## the third transition state in the aqueous cleavage of the Si-Ge bond of SiH2(GeH3)-GeH3 (a cluster model of SiGe) by water, 6 further explicit waters, in pure water, associative path; at this point: 2 H transfers
B3LYP-D4/C-PCM results
Si-Ge distance (bond to the leaving group): 4.247 Å
magnitude of the imaginary frequency: 1106 cm-1

## cubic cobalt disilicide (space group Fm-3m, no. 225), freestanding 1.13 nm thick membrane with (110) surface orientation, made, slab of 6 atomic layers, ordered Cl adlayer (5 atoms/nm²) on the top surface, 300 K, transport along [1-10]
RPBE on rescaled r²SCAN geometries results
remark: not checked against measurements
ballistic conductance per width (Fermi level shifted by -0.2 eV): 6.99 G₀/nm
ballistic conductance per width (Fermi level shifted by -0.1 eV): 7.45 G₀/nm
ballistic conductance per width (Fermi level shifted by +0.1 eV): 8.92 G₀/nm
ballistic conductance per width (Fermi level shifted by +0.2 eV): 9.08 G₀/nm

## a Ge dangling bond (backed by three Ge) near the interface of Al2O3 on Ge(001), 0.7 Å into the Ge from interface 1, the upper (001) face of Ge against Al2O3, total charge 0, reaction: Ge-H + H′2 → Ge-H′ + HH′
r²SCAN+rVV10 results
remark: one path at one site in one model; an end point may not be fully relaxed; the path dips below its start; not checked against measurements
reaction energy (final less initial state): 0.00 eV

## B diffusion along the Σ3 (111)[1-10] symmetric tilt grain boundary in fcc Cu
r2SCAN results
remark: this method missed its lab check
segregation energy from its most stable site in bulk Cu (negative if bound): 0.01 eV

## tetragonal tantalum phosphide (space group I41md, no. 109), freestanding 3.04 nm thick membrane with (112) surface orientation, made, Ta-terminated upper face, dissimilar lower face, 28 atomic layers
PBEsol on rescaled r²SCAN geometries results
remark: functionals differ widely on its moments
largest atomic magnetic moment: 0.00 μB

## polar orthorhombic (Pca21) Hf0.5Zr0.5O2 with Y on 3.12% of the cation sites and F on 1.56% of the anion sites, stress-free, Zr16Hf15YO63F SQS supercell, one configuration
r²SCAN+rVV10 results
mean Born effective charge of Y: 3.98 e
mean Born effective charge of Hf: 5.23 e
mean Born effective charge of Zr: 5.31 e
mean Born effective charge of O: -2.63 e
mean Born effective charge of F: -1.56 e

## rutile (titanium dioxide), Tc at the Ti position, charge -2, spin 3/2, about Cs symmetry, nucleus: Ti with 6 O at 1.87 to 2.02 Å, 3.56 Å from the atom with the most spin
r²SCAN on HSE06 geometries results
remark: not checked against measurements; this charge is never the stable one
quadrupole coupling eQVzz/h of ⁴⁷Ti: 24.9 MHz

## HZO (space group Pc, no. 7), La at the Zr position next to Si at the Hf position, polar orthorhombic phase, Hf and Zr in alternate (001) planes, charge 0, spin 1/2, about C1 symmetry, nucleus: Zr with 7 O at 2.03 to 2.41 Å, 2.05 Å from the atom with the most spin
HSE06 results
remark: a lower, rearranged state exists; the isotropic part is numerically unsure by about 3 MHz; the isotropic part lacks core polarization
isotropic ⁹¹Zr hyperfine coupling a: 8.65 MHz

## hexagonal titanium (space group P63/mmc, no. 194), interstitial helium atom at an I₂-type stacking fault on (0001)
PBEsol on r²SCAN geometries results
remark: not checked against measurements
segregation energy (on the lowest site in the fault, negative if bound): -0.428 eV

## Sc/V co-substituted Pca2₁ HfO2 (Sc on 9.38% of cation sites, V on 9.38% of cation sites), zero stress, single Hf26Sc3V3O64 SQS, homogeneous polarization switching via Pbcm, O ions crossing the cation planes
HSE06 on r²SCAN+rVV10 geometries results
calculated band gap (at the transition state): 3.1 eV

## amorphous multicomponent oxide with In, Ga and Zn cations in a mole ratio of 3:1:1, O atom (bonded to 2 In and 2 Zn; 3.18 Å from the defect) at interstitial H (charge -1; as a hydroxyl; nearest metals Zn at 2.5 Å, Ga at 2.7 Å, In at 2.7 Å, Zn at 2.7 Å and In at 2.9 Å)
r2SCAN results
remark: such values missed their lab check; a learned potential made the glass; it may ionize in a larger cell; metals trap two of the electrons, and in HSE06 such forms are almost never as stable as charge +1; the sign means little, as η is near 1
quadrupole coupling C_Q of ¹⁷O: 1.40 MHz
field-gradient asymmetry η: 0.95

## the reaction Ni(CH3NC(CH3)NCH2)(Me-amd)* → Ni(Me-amd)* + CH3NC(CH3)NCH2* on Ni(111), Me-amd: N,N'-dimethylacetamidinate
RPBE//rev-vdW-DF2 results
remark: the barrier may be too low, as DFT didn't follow the whole path; DFT didn't follow the whole path
activation barrier from the adsorbed reactant: 0.55 eV

## amorphous multicomponent oxide with In, Ga and Zn cations in a mole ratio of 1:3:6, Zn atom (bonded to 4 O; 2.91 Å from the defect) at an O vacancy holding one H (charge +1; as H on metal; the missing O was bonded to 1 Ga and 2 Zn; nearest metals Zn at 1.8 Å, Ga at 1.8 Å, Ga at 2.8 Å, Zn at 2.9 Å and Zn at 3.4 Å)
r2SCAN results
remark: such values missed their lab check; a learned potential made the glass
quadrupole coupling C_Q of ⁶⁷Zn: -19.6 MHz
field-gradient asymmetry η: 0.70

## a-GaZnO (Ga:Zn = 1:1), O atom (bonded to 1 Ga and 2 Zn; 2.89 Å from the defect) at interstitial H (charge +1; as a hydroxyl; nearest metals Zn at 2.4 Å, Zn at 2.4 Å, Zn at 2.6 Å, Ga at 2.7 Å and Zn at 2.7 Å)
r2SCAN results
remark: such values missed their lab check; a learned potential made the glass; includes a lasting rearrangement of the glass
quadrupole coupling C_Q of ¹⁷O: 5.18 MHz
field-gradient asymmetry η: 0.42

## B-tantalum pentoxide, B at the O position, 8f site, 2-fold Ta coordination, ⟨d⟩ = 1.92 Å
r2SCAN results
remark: this charge state isn't settled
Bader charge of the B atom (defect charge -1): 0.02 e

## ZnTe (space group F-43m), interstitial H, net spin 1 μB at charge 0 and 0 μB at charge -1
HISS results
remark: one charge is never the lowest (negative U); such values missed their lab check
vertical photoionization energy (hole release from charge 0): 2.62 eV

## clean Mo(110) surface, C atom (bonded to 3 H and C; C-C 1.52 Å) of intact adsorbed Ru(EtCp)2, adsorbed at a surface density of 0.89 × 10¹⁴ per cm²
r²SCAN ΔSCF on r²SCAN+rVV10 geometries results
remark: not checked against measurements; partly dissociated, with a bond stretched by over 18%
core-level C 1s binding-energy shift (relative to C bonded to 3 H and C in gaseous Ru(EtCp)2, after adding the adsorbate-free surface's work function): -0.69 eV
initial-state part of the C 1s shift (relative to C bonded to 3 H and C in gaseous Ru(EtCp)2, after adding the adsorbate-free surface's work function): 1.22 eV
final-state (screening) part of the C 1s shift (relative to C bonded to 3 H and C in gaseous Ru(EtCp)2, after adding the adsorbate-free surface's work function): -1.91 eV

## free-standing (100) slab of cubic (Fm-3m) HfO2 with 6 cation layers, 2 H2O(ads) per side per cell, cell area 25 Å²
r²SCAN+rVV10 results
remark: this method missed its lab check; the film left that phase as it relaxed, and what it became depends on the search; the bare film was held to its symmetry
energy change from the bare film (per H2O taken up, negative if favorable): -2.782 eV

## O vacancy near the interface of SiO2 on Si0.75Ge0.25(110) strained to Si, 4.3 Å from interface 1 in a-SiO2, coordinated by 2 Si
TASK results
remark: one site in one model; shallow levels aren't counted
stable charge across the gap of Si0.75Ge0.25: 0.00 e

## clean W(110) surface, band of the antisymmetric C-H stretch of CH3 bonded to C (the higher in wavenumber of 2 such; 2 modes per cell) at the reacting site after the step Ru(dmbd)(CO)3 → Ru(dmbd)(CO)2* + CO* (dmbd = 2,3-dimethylbutadiene), in-plane cell area of 1.1 nm²
PBEsol results
remark: such values missed their lab check in r2SCAN+rVV10; the product may have lower forms
harmonic wavenumber (intensity-weighted mean): 3050 cm-1

## bulk BAs (F-43m) in which Ge substitutes for 6.25% of the As (N_Ge = 2.3×10²¹ cm⁻³), without spin-orbit coupling, periodic arrangement of neutral dopant atoms, undoped bulk r2SCAN cell dimensions
LAK on r²SCAN geometries results
remark: not checked against measurements
band velocity relative to the undoped band's (corrected for the array's band folding, at the Fermi surface): 0.98
spectral weight kept by the unfolded band (at the Fermi surface): 85 %
share of the band on Ge (at the Fermi surface): 9.3 %
share of the band on the replaced atom before doping (at the Fermi surface): 3.4 %

## monoclinic zirconia (space group P21/c, no. 14), As at the O position, 3-fold Zr-coordinated O site, mean distance 2.09 Å, total magnetic moment 0 μB for q = +5 and 1 μB for q = +4, metastable configuration for q = +4
DD-r²SCAN results
remark: it has rearranged away from the named sites; one charge is never the lowest (negative U); such values missed their lab check
relaxation energy (charge +5, from the geometry of charge +4): 1.12 eV
Huang Rhys factor (charge +5, from the geometry of charge +4): 28
effective phonon energy (charge +5, along the +5/+4 configuration coordinate): 34 meV
relaxation energy (charge +4, from the geometry of charge +5): 0.97 eV
Huang Rhys factor (charge +4, from the geometry of charge +5): 27
effective phonon energy (charge +4, along the +5/+4 configuration coordinate): 29 meV

## one S atom on free-standing monolayer 1H-MoS2 with O in place of one S of the upper face, site it lands in, approaching from the top
HSE06-D3(BJ) on r²SCAN+rVV10 geometries results
calculated gap between the filled and empty levels at Γ (in a periodic sheet of 81 atoms): 2.08 eV

## amorphous In-Ga-Zn oxide (In:Ga:Zn = 4:1:1), Zn atom (neighbours O at 1.86, 1.91, 2.01 and 2.17 Å; nearest metal In at 3.10 Å; 3.87 Å from the defect) at interstitial H (charge +1; as a hydroxyl; nearest metals Ga at 2.7 Å, Ga at 2.7 Å, In at 2.8 Å, In at 2.8 Å and In at 3.0 Å)
LAK ΔSCF on r²SCAN geometries results
remark: not checked against measurements; a learned potential made the glass; without the cell's charged background, about 0.2 eV higher per unit of positive charge
core-level Zn 2p binding-energy shift (relative to its element's mean in the defect-free film): -0.55 eV